Calculated properties

* adsorbate-free W(110), one impact of a neutral 5 eV O atom, impacting along the normal, in-plane distances 0.87 Å from the uppermost W and 0.84 Å from an W 2.1 Å below the top, at 0 K, when the force on the projectile peaks: PBEsol on r²SCAN geometries (remark: not checked against measurements; one trajectory, not a mean) potential energy referenced to the undisturbed surface and a distant projectile 0.47 eV
* silicon nitride wet-etch step in which water, aided by H3PO4, cleaves the Si-N bond of the model cluster Si(NHSiH3)2F-NHSiH3 in aqueous solution, with 3 extra explicit water molecules and 1 M etchant, via an associative route: PBE0-D3(BJ)/SMD//B3LYP-D4 (remark: this method missed its lab check) TS7 Gibbs energy relative to the reactant asymptote, Si-N bond rupture, 25 °C 38.1 kJ mol⁻¹
* one Cl atom on free-standing graphene with a divacancy whose 4 rim atoms are replaced by N and O in turn, where it lands: rev-vdW-DF2 on r²SCAN+rVV10 geometries M_tot (spin) 0.64 μ_B
* β-Si3N4(0001) functionalized with NH2 at 6.0/nm² and NH at 6.0/nm², band of the scissor of NH2 bonded to Si (2 modes per cell) at the reacting site after the step N-H* + Mo(NtBu)2(NMe2)2 → N-Mo(NtBu)2(NMe2)* + HNMe2, cell area 1.5 nm²: r²SCAN+rVV10 (remark: such values missed their lab check in r2SCAN+rVV10; the product may have lower forms) intensity-weighted mean harmonic frequency 1534 cm-1, harmonic wavenumber ν̃ of the deuterated analogue (D instead of H) 1149 cm-1
* In-Ga-Zn oxide (amorphous, 1:4:1 metal atomic ratio), O atom (bonded to 3 Ga; 2.89 Å from the defect) at an O vacancy (charge +2; the missing O was bonded to 2 Ga and 1 Zn; nearest metals Ga at 2.2 Å, Zn at 2.5 Å, Ga at 2.9 Å, Ga at 3.0 Å and Ga at 3.2 Å): LAK on r²SCAN geometries (remark: such values missed their lab check; a learned potential made the glass; includes a lasting rearrangement of the glass) oxygen-17 quadrupolar coupling C_Q 5.50 MHz
* NO adsorbed on hydroxylated β-Ga2O3(010), with 5.8 terminal OH and 5.8 bridging OH per nm², coverage 0.73 per nm², intact: r²SCAN+rVV10 closest bonding distance of adsorbate N to surface Ga 2.46 Å, smallest H-acceptor separation among surface-donated O-H···N hydrogen bonds 2.23 Å, maximum change in N–O bond length upon adsorption -0.001 Å
* (111) surface of platinum with 25% of its fcc hollows occupied by oxygen in a 2×2 superstructure, C atom (in C10H9Ru; bonded to H, 2 C and Ru; one of 9 alike) of the adsorbed product of the step RuCp2 → C10H9Ru* + H* (RuCp2 dissociates at a C-H bond of a ring), adsorbate coverage of 0.94 per nm²: RPBE ΔSCF on r²SCAN+rVV10 geometries (remark: not checked against measurements; the program warned about the relaxation's electronic state; the product may have lower forms) work-function-corrected C 1s BE shift (adsorbate-free surface Φ added) relative to C bonded to H, 2 C and Ru in gas-phase Ru(C5H5)2 0.44 eV
* zincblende GaP in F-43m, N–vacancy defect pair (N(P)–V(P)), charge 0, spin 1/2, about C1 symmetry, nucleus: Ga with 1 N at 2.03 Å and 3 P at 2.38 to 2.40 Å, 3.39 Å from the atom with the most spin: r²SCAN on HSE06 geometries (remark: this charge is never the stable one) spin density integrated over the atom's Voronoi cell 0.015 electrons
* SiO2 on 4H-SiC(11-20), Si atom (bonded to 3 C at 1.87 to 1.93 Å and 1 Si at 2.44 Å; 2.1 Å from the defect's centre; 0.7 Å into the 4H-SiC from the interface) at an O vacancy with added H (charge +1; 0.7 Å into the amorphous SiO2 from the interface) in a stack: PBEsol ΔSCF on HSE06 geometries (remark: atoms' shifts narrowly missed their lab check; one small model of the interface; the passivant doesn't stay bonded at the defect; the frozen core made Si's shifts 12% too large in test molecules) Si 2p BE shift (reference: mean peak position inside defect-free 4H-SiC) 0.64 eV, initial-state Si 2p CLS vs. the mean line of the defect-free 4H-SiC interior 0.68 eV, final-state shift ΔE_final(Si 2p) vs. the mean line inside defect-free 4H-SiC -0.04 eV
* In-Ga-Zn oxide (amorphous, 5:1:6 metal atomic ratio), O atom (bonded to 2 In and 2 Zn; 2.96 Å from the defect) at an O vacancy holding two H (charge 0; as two H on metals; the missing O was bonded to 1 In and 2 Zn; nearest metals Zn at 1.9 Å, In at 2.1 Å, Zn at 2.1 Å, Zn at 2.8 Å and Zn at 3.0 Å): HSE06 on r²SCAN geometries (remark: such values missed their lab check; a learned potential made the glass; includes a lasting rearrangement of the glass) oxygen-17 quadrupolar coupling C_Q 4.39 MHz
* fluorinated anatase TiO2 (101) surface, F coverage 5.2 nm⁻² terminal and 5.2 nm⁻² bridging, etch step *TiF + HCl(g) → *TiF-Cl + H (on 1 O), where Cl is shared with Ti (HCl splitting its H-Cl bond), at a site with one Ti that starts bonded to O at 1.86, O at 1.93, O at 1.93, O at 1.96, O at 2.00 and F at 1.98 Å, 1.16 nm² cell: transition-state theory on HSE06-D3(BJ)//r²SCAN+rVV10 (remark: not checked against measurements; a lower path may exist) log10 of the forward rate per vacant site (s⁻¹) from the gas at a reactant partial pressure of 1 Torr and 25 °C -31.9, log10 of the forward rate per vacant site (s⁻¹) from the gas at a reactant partial pressure of 1 Torr and 250 °C -17.3, log10 of the forward rate per vacant site (s⁻¹) from the gas at a reactant partial pressure of 1 Torr and 600 °C -9.5, base-10 logarithm of the first-order rate constant in s⁻¹ for reaction of the adsorbed reactant at 25 °C -26.3, base-10 logarithm of the first-order rate constant in s⁻¹ for reaction of the adsorbed reactant at 250 °C -10.4
* MgO in Fm-3m, O self-interstitial, net spin moment: 1 μB for charge +1, 0 μB for charge 0: HSE06 + one-dimensional multiphonon theory (remark: from an extrapolated curve; other routes probably dominate; such values missed their lab check badly, and real capture can be far faster) σ_p (direct multiphonon, 300 K, q = 0) 4e-18 cm², σ_p (direct multiphonon, 150 K, q = 0) 4.7e-18 cm², σ_p (direct multiphonon, 450 K, q = 0) 4.3e-18 cm², direct multiphonon rate coefficient for hole capture at T = 300 K into the defect with initial charge q = 0 3.1e-11 cm³/s, E_a(σ_p) near 300 K, q = 0 before capture 0.00 eV
* initially bare hexagonal La2O3(0001), after replacing 3.3 O per nm² by 2 Cl each, 1.20 nm² cell: r²SCAN+rVV10 (remark: a rebuilt layer, which a real surface needn't reach; from a provisional projection) ⟨ICOHP⟩ of intact La–O back bonds, before modification, surface La sites taking up 3 added Cl -2.80 eV, final-state average ICOHP of the unbroken back bonds to O of surface La atoms having 3 added Cl neighbours -4.32 eV
* splitting of surface-bound Si3H8 into surface-bound SiH3SiH2SiH2 and H on the Co/Si-terminated (100) face of CoSi already carrying 3.4 CO adsorbates per square nanometer, surface cell area 1.17 nm²: harmonic transition-state theory on rev-vdW-DF2 (remark: this method missed its lab check on clean surfaces' barriers; it may split as it lands) log10 of the forward rate coefficient in s⁻¹ at 200 °C 12.2, log10 of the forward rate coefficient in s⁻¹ at 300 °C 12.5, log10 of the forward rate coefficient in s⁻¹ at 400 °C 12.7
* pristine InP(110), N atom (bonded to 3 H, and to In of the surface) of intact adsorbed NH3, adsorbate coverage of 0.68 per nm²: HSE06 ΔSCF on r²SCAN+rVV10 geometries (remark: its lab check passed, but had no case like this) N 1s core-level binding energy (CLBE, from the surface's pre-adsorption vacuum level, aligned to one measured peak) 405.14 eV
* scission of surface-bound Ir(C2H4)2 into surface-bound Ir(C2H4) and C2H4 on Ir(100): r²SCAN+rVV10//rev-vdW-DF2 (remark: this method puts whole depositions too far uphill; a bond is so stretched that an adsorbate may be little more than its pieces) surface reaction energy ΔE, each adsorbate in its own cell -0.20 eV